At the r²SCAN level, AsSe3Ti3 in No. 176 shows a V/N of 22.0 A^3/atom.
At the r²SCAN level, GeO4Si in No. 82 shows a V/N of 15.3 A^3/atom.
According to optB86b-vdW, WI2F6 in Cmmm has a V/N of 20.7 A^3/atom.
According to r²SCAN+D4, AsCl8Ga in No. 81 has a V/N of 27.7 A^3/atom.